| crystal | space group | system | functional | result |
|---|---|---|---|---|
| MnZnOTe | P3m1 | +1% biaxial strain in the (0001) plane | PBE | volume 20.9 Å³ per atom |
| V6AlSb | Pm-3 | on the lattice of V6AlAs | PBE | density of states within about 0.2 eV of the Fermi level 1.424 states/eV per atom; spin polarisation near the Fermi level -12.69 %; largest spin moment on one atom 0.106 μB |
| Ag$_{3}$Na$_{5}$O$_{4}$ | I4/mmm | - | optB88-vdW | energy of formation -1.09 eV per atom |
| Ca$_{2}$ZrNbO$_{6}$ | I4/m | - | PBE | density 4.599 g/cm³; mean distance to the nearest neighbour 2.127 Å; lattice constant a 5.632 Å; lattice constant c 8.201 Å; mean distance from the Nb site to its 6 nearest neighbours 2.027 Å |